Simulation summary

gas-phase ion-pair formation e⁻ + WCl5(NHtBu) → WCl5⁻ + NHtBu⁺ (rearranged) + e⁻ by PBE0-D3(BJ)//ωB97X-D3(BJ) (remark: not checked against measurements) -> thermochemical threshold energy at 0 K 3.81 eV
gas-phase ion-pair formation e⁻ + MnCp(C2H4)(CO)2 → MnCp(CO)2⁻ + C2H4⁺ + e⁻ by PBE0-D3(BJ)//ωB97X-D3(BJ) (remark: not checked against measurements; the double hybrid and the other functionals disagree) -> thermochemical threshold energy at 0 K 10.06 eV
gas-phase dissociative electron attachment e⁻ + TeCl(OSiMe3) → Te(OSiMe3) + Cl⁻ by CCSD(T)//ωB97X-D3(BJ) (remark: not checked against measurements) -> thermochemical threshold energy at 0 K -0.84 eV
gas-phase dissociative electron attachment e⁻ + Co(CO)(NO)(CNMe) → Co(NO)(CNMe)⁻ + CO, CNMe: methyl isocyanide by CCSD(T)//ωB97X-D3(BJ) (remark: not checked against measurements; some of this molecule's thresholds have a large triples correction) -> thermochemical threshold energy at 0 K 0.64 eV
gas-phase dissociative electron attachment e⁻ + PMe2(OtBu) → PMe2 + OtBu⁻ by CCSD(T)//ωB97X-D3(BJ) (remark: not checked against measurements) -> thermochemical threshold energy at 0 K 1.85 eV
gas-phase dissociative ionization e⁻ + PMe2(SiMe3) → PMe(SiMe3)⁺ (rearranged) + CH3 + 2 e⁻ by ωB97M-V//ωB97X-D3(BJ) (remark: not checked against measurements) -> thermochemical threshold energy at 0 K 9.96 eV
gas-phase ion-pair formation e⁻ + La(NEtMe)2(OH) → La(NEtMe)(OH)⁺ + NEtMe⁻ + e⁻ by ωB97M-V//ωB97X-D3(BJ) (remark: not checked against measurements) -> thermochemical threshold energy at 0 K 7.44 eV
gas-phase dissociative ionization e⁻ + Sn(tBu)(NMe2)2 → Sn(tBu)(NMe2) + NMe2⁺ (rearranged) + 2 e⁻ by B2GP-PLYP-D3(BJ)//ωB97X-D3(BJ) (remark: not checked against measurements) -> thermochemical threshold energy at 0 K 6.90 eV
the gas-phase dissociative ionization e⁻ + NbF5(PMe3) → NbF4(PMe3) + F⁺ + 2 e⁻ by ωB97M-V//ωB97X-D3(BJ) (remark: not checked against measurements) -> thermochemical threshold energy at 0 K 22.75 eV
gas-phase dissociative electron attachment e⁻ + MgCl(NEtMe) → MgCl⁻ + NEtMe by CCSD(T)//ωB97X-D3(BJ) (remark: not checked against measurements) -> thermochemical threshold energy at 0 K 1.45 eV
gas-phase dissociative electron attachment e⁻ + BH(iPr)2 → B(iPr)2 + H⁻ by B2GP-PLYP-D3(BJ)//ωB97X-D3(BJ) (remark: not checked against measurements) -> thermochemical threshold energy at 0 K 3.84 eV
gas-phase ion-pair formation e⁻ + Mg(OH)(dmap) → Mg(OH)⁻ + dmap⁺ (rearranged) + e⁻, dmap: 1-dimethylamino-2-propoxo by r²SCAN-D4//ωB97X-D3(BJ) (remark: not checked against measurements) -> thermochemical threshold energy at 0 K 8.06 eV